The (110) face of MoP [I41md] (t_film = 7.9 Å) was studied in PBEsol, where its density of states within about 0.2 eV of the Fermi energy equals 0.813 states/eV per atom.
The (11-20) face of Ti4C2AsP [P-6m2] (t_film = 4.7 Å) was studied in r2SCAN (remark: doubtful), where its density of states within about 0.2 eV of the Fermi energy equals 0.422 states/eV per atom.
A (110)-cut slab of AlLa2Si (with a thickness of about 10 Å, orientation given in the ordered crystal's own axes) was studied in SG4, where its density of states within about 0.2 eV of the Fermi energy equals 0.735 states/eV per atom.
The (110) face of ordered Hf0.5Ti0.5Ge2 [C2/m] (t_film = 8.9 Å) was studied in HSEsol, where its density of states within about 0.2 eV of the Fermi energy equals 0.388 states/eV per atom.
The (10-10) face of hR24-WB3 [R-3m] (t_film = 7.5 Å) was studied in r2SCAN+SOC, where its density of states within about 0.2 eV of the Fermi energy equals 0.296 states/eV per atom.
The (100) surface of Cu8In [I4/mmm] (15.5 Å film) was studied in HSE06 (remark: doubtful), where its density of states within about 0.2 eV of the Fermi energy equals 0.268 states/eV per atom.
Within PBEsol, a (100)-cut slab of AgBa2 (around 12 angstroms thick, outermost silver swapped out for zinc) is found to have a density of states within about 0.2 eV of the Fermi energy of 1.147 states/eV per atom.
Within SG4, the (11-20) surface of NiBiTe [P3m1] (4.0 Å film) (remark: doubtful) is found to have a density of states within about 0.2 eV of the Fermi energy of 0.896 states/eV per atom.
Within r2SCAN, a (100) film of FePt2Ni8 (about 12 Å thick (on the ordered crystal's own axes)) is found to have a density of states within about 0.2 eV of the Fermi energy of 0.838 states/eV per atom, a spin polarisation of the electronic states near the Fermi level of -64.79 % and a largest single-site spin moment (m_max) of 3.119 μB.
The (010) surface of Ba2AuCu [Amm2] (9.1 Å film) was studied in AM05 (remark: doubtful), where its density of states within about 0.2 eV of the Fermi energy equals 0.825 states/eV per atom.
Within vdW-DF, the (110) face of InAgLaSr [F-43m] (t_film = 11.0 Å) is found to have a density of states within about 0.2 eV of the Fermi energy of 0.754 states/eV per atom.
Within HSEsol, the (10-10) face of Au6MgBa2Si [R-3m] (t_film = 7.8 Å) is found to have a density of states within about 0.2 eV of the Fermi energy of 0.294 states/eV per atom.